Simulation summary

monoclinic HfO2 [P21/c, No. 14], niobium-vacancy pair (Nb_Hf–V_O), on the O site with 4 Hf neighbours at a mean 2.20 Å, net spin 1 μB at charge 0 and 2 μB at charge -1 / HSE06 + one-dimensional multiphonon theory (remark: such values missed their lab check badly, and real capture can be far faster) / direct NMP electron capture cross section, 300 K, charge state 0: 2.1e-16 cm² / direct NMP electron capture cross section, 150 K, charge state 0: 2.6e-16 cm² / direct NMP electron capture cross section, 450 K, charge state 0: 1.9e-16 cm² / nonradiative electron capture coefficient at 300 K, direct multiphonon emission, for a center initially in charge state 0: 2e-09 cm³/s / apparent activation energy for thermally activated electron capture, from σ_n(T) near 300 K, capture at charge 0: -0.01 eV